Compound & System & Theory & Remark & log10(r_net / s⁻¹) per site at 150 °C, competing reactions neglected & log10(r_net / s⁻¹) per site at 250 °C, competing reactions neglected & log10(r_net / s⁻¹) per site at 350 °C, competing reactions neglected \\
\hline
amorphous SiO₂ with 4.1 OH/nm² & reaction O-H* + HfCl4 → O-HfCl3* + HCl at a full inhibitor layer of CF3COOH (bound by CF3COOH + OH* → C2O2F3* + H2O; 3.4 per nm²), at a gas pressure of 10 Pa, in a 1.45 nm² simulation cell & transition-state theory on ωB97M-V//r2SCAN+rVV10 & not checked against measurements; one patch of a glass that a learned potential made; the slab has a lower form; with estimated vibrations & -6.6 & -5.5 & -4.8 \\